When Fe2 Pd6 Pt1 (space group P21/c) is calculated with r2SCAN meta-GGA, the net magnetization is 0.99 μ_B/atom.